First-principles data

compound & space group & method & result & measured \\
\hline
Rb2LiVI6 & C2/m, no. 12 & r2SCAN+U+rVV10 & volume per atom 37 Å³ per atom & - \\
hexagonal Y2Fe17 & P63/mmc & DFT (r2SCAN) & magnetization 1.91 T; electron spin polarisation at ε_F -50 % & saturation magnetisation = 0.84 T (Th2Ni17 type, 298 K) \\
CoMnCrO4 & P4122 & r2SCAN+U & ab-plane hole mass 9.5 m0; m_h* along c 3.1 m0 & - \\
Ni3Pt4Al2 & C2/m, no. 12 & DFT (r2SCAN) & ΔE_f -0.6 eV per atom & - \\
ScMgAu4Al2 & R-3m, no. 166 & DFT (r2SCAN) & average QTAIM charge of Sc 1.65 e; average QTAIM charge of Mg 1.65 e; average QTAIM charge of Au -1.58 e; average QTAIM charge of Al 1.51 e & - \\
BiNi2Te2 & R-3m & r2SCAN+rVV10 & D(E_F) 0.70 per eV per atom & - \\
Y2PdZn & P2_1/m, no. 11 & DFT (r2SCAN) & Pd-site V_zz 7.84 ×10²¹ V/m²; Pd quadrupolar asymmetry parameter η_Q 0.71; absolute value of the nuclear quadrupole coupling constant of palladium 125 MHz; highest zero-field quadrupole resonance frequency of the Pd nuclei 34.7 MHz; Zn-site V_zz 5.24 ×10²¹ V/m²; Zn quadrupolar asymmetry parameter η_Q 0.10 & - \\
Y2Pt4Ga3Ge & P-4m2, no. 115 & DFT (r2SCAN) & modulus of rigidity 44.0 GPa; Young's modulus E 120 GPa; transverse contraction ratio 0.36; mass per unit volume 11.3 g/cm^3; K 147 GPa; elastic anisotropy index Aᵁ 0.28 & - \\